When the gas-phase silylation Ni(EtCp)2 + SiH4 → Ni(EtCp)(SiH3) + EtCpH (EtCpH: 1-ethylcyclopentadiene) is calculated with ωB97M-V//ωB97X-D3(BJ) (remark: not checked against measurements), the 298 K reaction enthalpy is 141.8 kJ/mol, the Gibbs free energy of reaction at 100 °C and 1 bar is 121.2 kJ/mol, the Gibbs free energy of reaction at 200 °C and 1 bar is 115.3 kJ/mol, the Gibbs free energy of reaction at 300 °C and 1 bar is 109.5 kJ/mol and the Gibbs free energy of reaction at 400 °C and 1 bar is 103.7 kJ/mol.
When the metathesis reaction MoO2Cl2 + GeH4 → MoH(O)2Cl + GeH3Cl in the gas phase is calculated with PBE0-D3(BJ)//ωB97X-D3(BJ) (remark: not checked against measurements), the 298 K reaction enthalpy is 64.7 kJ/mol.
When the gas-phase insertion ScCp2Cl + SiCl2 → Sc(SiCl3)Cp2 is calculated with PW6B95-D3(BJ)//ωB97X-D3(BJ) (remark: the same calculation in ωB97M-V missed its lab check on transition metals' reaction enthalpies; the bond is only partly broken in the product), the 298 K reaction enthalpy is -116.1 kJ/mol.
When the homogeneous gas reaction in which RhCl3 oxidatively adds HBr to afford RhHBrCl3 is calculated with ωB97M-V//ωB97X-D3(BJ) (remark: this method missed its lab check on transition metals' reaction enthalpies; a ground state's spin is unsure; a species has a lower, rearranged form), the 298 K reaction enthalpy is 40.8 kJ/mol, the Gibbs free energy of reaction at 100 °C and 1 bar is 88.5 kJ/mol, the Gibbs free energy of reaction at 200 °C and 1 bar is 101.1 kJ/mol, the Gibbs free energy of reaction at 300 °C and 1 bar is 113.6 kJ/mol and the Gibbs free energy of reaction at 400 °C and 1 bar is 126.0 kJ/mol.
When the metathesis reaction YCl3 + SiH2I2 → YCl2I + SiH2ClI in the gas phase is calculated with ωB97M-V//ωB97X-D3(BJ) (remark: not checked against measurements), the 298 K reaction enthalpy is -6.2 kJ/mol, the Gibbs free energy of reaction at 100 °C and 1 bar is -11.0 kJ/mol, the Gibbs free energy of reaction at 200 °C and 1 bar is -12.3 kJ/mol, the Gibbs free energy of reaction at 300 °C and 1 bar is -13.6 kJ/mol and the Gibbs free energy of reaction at 400 °C and 1 bar is -14.8 kJ/mol.
We ran r2SCAN-D4//ωB97X-D3(BJ) on the gas-phase conversion of WO2(NH2)Cl to WO2(NH2)2 via protonolysis by NH3 with release of HCl (remark: the same calculation in ωB97M-V missed its lab check on transition metals' reaction enthalpies) and found that its 298 K reaction enthalpy is 57.4 kJ/mol.
We ran ωB97M-V//ωB97X-D3(BJ) on the gas-phase oxidative addition Ir(CH2CHCH2)(CO)3 + CH3CH2I → Ir(CH2CHCH2)(C2H5)I(CO)3 (remark: this method missed its lab check on transition metals' reaction enthalpies) and found that its 298 K reaction enthalpy is -50.0 kJ/mol, its Gibbs free energy of reaction at 100 °C and 1 bar is 14.2 kJ/mol, its Gibbs free energy of reaction at 200 °C and 1 bar is 32.4 kJ/mol, its Gibbs free energy of reaction at 300 °C and 1 bar is 50.6 kJ/mol and its Gibbs free energy of reaction at 400 °C and 1 bar is 68.8 kJ/mol.
We ran PBE0-D3(BJ)//ωB97X-D3(BJ) on the gas-phase abstraction Rh(Me-amd)(CO)2 + CH3 → Rh(CH3NC(CH3)NCH2)(CO)2 + CH4 (Me-amd: N,N'-dimethylacetamidinate) (remark: the same calculation in ωB97M-V missed its lab check on transition metals' reaction enthalpies) and found that its 298 K reaction enthalpy is -82.7 kJ/mol.
We ran PBE0-D3(BJ)//ωB97X-D3(BJ) on the gas-phase oxidative addition of CH4 to Rh(Me-amd)(CO)2 to give RhH(Me-amd)(CH3)(CO)2 (Me-amd: N,N'-dimethylacetamidinate) (remark: the same calculation in ωB97M-V missed its lab check on transition metals' reaction enthalpies) and found that its 298 K reaction enthalpy is 104.7 kJ/mol.
We ran r2SCAN-D4//ωB97X-D3(BJ) on the gas-phase ligand exchange CrO2Cl2 + SiH2Cl2 → CrH(O)2Cl + SiHCl3 (remark: not checked against measurements; a species has a lower, rearranged form) and found that its 298 K reaction enthalpy is 13.5 kJ/mol.
We ran ωB97M-V//ωB97X-D3(BJ) on the gas-phase protolysis Ni(NH2)Cl + NH3 → Ni(NH2)2 + HCl (remark: this method missed its lab check on transition metals' reaction enthalpies) and found that its 298 K reaction enthalpy is 103.8 kJ/mol, its Gibbs free energy of reaction at 100 °C and 1 bar is 108.2 kJ/mol, its Gibbs free energy of reaction at 200 °C and 1 bar is 108.8 kJ/mol, its Gibbs free energy of reaction at 300 °C and 1 bar is 109.1 kJ/mol and its Gibbs free energy of reaction at 400 °C and 1 bar is 109.1 kJ/mol.
We ran PW6B95-D3(BJ)//ωB97X-D3(BJ) on the metathesis reaction Ir(CH2CHCH2)(CO)3 + Zn(C2H5)2 → Ir(C2H5)(CO)3 + Zn(CH2CHCH2)(C2H5) in the gas phase (remark: not checked against measurements) and found that its 298 K reaction enthalpy is 45.0 kJ/mol.